Simulation summary

crystal; space group; functional; result
ordered Mg0.25Cd0.25Zn0.5O; P3m1; MACE-MPA-0 (machine-learned potential); "C44 26.65 GPa; isotropic Poisson ratio (VRH) 0.366; longitudinal acoustic velocity (polycrystalline average) 5.468 km/s; aggregate shear-wave velocity V_S 2.514 km/s; Debye temperature from elastic constants 354.9 K"
Sr2CoAg; P4/mmm; PET-OMat-S (machine-learned potential); "C44 14.51 GPa; isotropic Poisson ratio (VRH) 0.267; longitudinal acoustic velocity (polycrystalline average) 2.986 km/s; aggregate shear-wave velocity V_S 1.685 km/s; Debye temperature from elastic constants 185.2 K"
ordered Ta0.5Nb0.5C; P-6m2; PET-MAD-S 1.6 (machine-learned potential); C44 28.87 GPa
MoNiGe4; R-3m; PET-OMat-S (machine-learned potential); "C44 56.03 GPa; isotropic Poisson ratio (VRH) 0.373; longitudinal acoustic velocity (polycrystalline average) 4.617 km/s; aggregate shear-wave velocity V_S 2.075 km/s; Debye temperature from elastic constants 272.1 K"
TaAl; P4/mmm; DFT-r2SCAN; "C44 120.4 GPa; Voigt–Reuss–Hill shear modulus 48.93 GPa; VRH Young's modulus 133.7 GPa; isotropic Poisson ratio (VRH) 0.366; longitudinal acoustic velocity (polycrystalline average) 4.723 km/s; aggregate shear-wave velocity V_S 2.171 km/s"
RuNi3CuAl5; P4mm; SevenNet-0 (machine-learned potential); "C44 45.95 GPa; isotropic Poisson ratio (VRH) 0.402; longitudinal acoustic velocity (polycrystalline average) 5.551 km/s; aggregate shear-wave velocity V_S 2.245 km/s; Debye temperature from elastic constants 324.3 K"
chalcopyrite MgGeAs2; -; MACE-MPA-0 (machine-learned potential); "C44 29.20 GPa; isotropic Poisson ratio (VRH) 0.341; longitudinal acoustic velocity (polycrystalline average) 4.553 km/s; aggregate shear-wave velocity V_S 2.236 km/s; Debye temperature from elastic constants 253.5 K"
ordered Sc0.4In0.4Al0.2N; R3m; PET-OMAD-S (machine-learned potential); "C44 108.0 GPa; isotropic Poisson ratio (VRH) 0.240; longitudinal acoustic velocity (polycrystalline average) 7.536 km/s; aggregate shear-wave velocity V_S 4.405 km/s; Debye temperature from elastic constants 651.3 K"